First-principles data

According to DFT-PBEsol, the In_Al^{0} defect in Cu2InAlO4 in P-3m1 (32-atom cell, chemical potentials of the pure elements) has a formation energy E_f of 3.35 eV.

According to DFT-PBEsol, the (0001) surface of LiZn3 in P63/mmc (4.4 Å film) has a density of states within about 0.2 eV of the Fermi energy of 0.421 states/eV per atom.